{"compound": "fcc Ag(100) on tetragonal InGaSb₂(001) [zincblende (100)]", "method": "r2SCAN+rVV10", "remark": "this method failed a lab check: work of separation", "separation work [J/m²]": 1.19}
{"compound": "trigonal CaZn₂P₂(101̄1) with a rhombohedral InF₃(011̄2) overlayer", "method": "r2SCAN+rVV10 with HSE06 band edges", "valence band discontinuity ΔEv (positive if higher in InF₃) [eV]": -5.58, "conduction band discontinuity ΔEc (positive if higher in InF₃) [eV]": -0.643}
{"compound": "InAs₁₋ₓSbₓ (x = 0.25)–GaP₁₋ₓSbₓ (x = 0.9375) heterointerface, (001) orientation, at the in-plane lattice constant of InAs₀.₈₇₅Sb₀.₁₂₅", "method": "HSE06 with spin–orbit coupling", "conduction band discontinuity ΔEc (positive if higher in GaP₀.₀₆₂₅Sb₀.₉₃₇₅) [eV]": 0.715, "valence band discontinuity ΔEv (positive if higher in InAs₀.₇₅Sb₀.₂₅) [eV]": -0.315, "calculated bandgap of InAs₀.₇₅Sb₀.₂₅ [eV]": 0.0578, "calculated bandgap of GaP₀.₀₆₂₅Sb₀.₉₃₇₅ [eV]": 0.457}
{"compound": "hexagonal MoSe₂(0001) with a hexagonal Al₅C₃N(0001) overlayer", "method": "r2SCAN+rVV10 with HSE06 band edges", "valence band discontinuity ΔEv (positive if higher in Al₅C₃N) [eV]": 0.447, "conduction band discontinuity ΔEc (positive if higher in Al₅C₃N) [eV]": 1.35}